Computed values

Q: What does PBEsol on HSE06 geometries give for Cu on In's site in bixbyite In2O3 (space group Ia-3) (charge 0, spin 1, on the In site with 6 O at a mean 2.18 Å, about S6 symmetry)?
A: The total net spin on copper atoms is 0.87 electrons, the total net spin on indium atoms is 0.01 electrons and the total net spin on oxygen atoms is 1.12 electrons.

Task: estimate the HSE06 result for Ga-site Cu in hexagonal GaN (charge 0, spin 1, about Cs symmetry).
Answer: total net spin on copper atoms 0.84 electrons, total net spin on gallium atoms 0.02 electrons and total net spin on nitrogen atoms 1.15 electrons

Task: estimate the r²SCAN on HSE06 geometries result for Cu on Zn's site next to F on O's site in wurtzite ZnO (space group P63mc) (charge +1, spin 1/2, about Cs symmetry).
Answer: total net spin on copper atoms 0.65 electrons, total net spin on fluorine atoms 0.00 electrons, total net spin on oxygen atoms 0.33 electrons and total net spin on zinc atoms 0.03 electrons

Q: What does DD-PBE0 on HSE06 geometries give for Ti-site Cu in anatase (TiO2) (charge +2, spin 5/2, about Cs symmetry) (remark: a lower, rearranged state exists)?
A: The total net spin on copper atoms is 1.03 electrons, the total net spin on oxygen atoms is 4.08 electrons and the total net spin on titanium atoms is -0.11 electrons.

Q: What does PBEsol on HSE06 geometries give for Si-site Cu in α-quartz SiO2 (space group P3221, trigonal) (charge +1, spin 2, about C2 symmetry) (remark: a lower, rearranged state exists)?
A: The total net spin on copper atoms is 0.99 electrons, the total net spin on oxygen atoms is 3.01 electrons and the total net spin on silicon atoms is 0.00 electrons.

Q: What does HSE06 give for Ga-site Cu in monoclinic Ga2O3 (charge 0, spin 1, on the Ga site with 6 O at a mean 2.00 Å, about Cs symmetry)?
A: The total net spin on copper atoms is 1.10 electrons, the total net spin on gallium atoms is 0.01 electrons and the total net spin on oxygen atoms is 0.90 electrons.

Q: What does HSE06 give for Cu at an interstitial site in zinc-blende SiGe (space group F-43m, cubic) (an ordered alloy, charge 0, spin 1/2, about Td symmetry) (remark: probably depends on the cell's size)?
A: The total net spin on copper atoms is 0.13 electrons, the total net spin on germanium atoms is 0.31 electrons and the total net spin on silicon atoms is 0.56 electrons.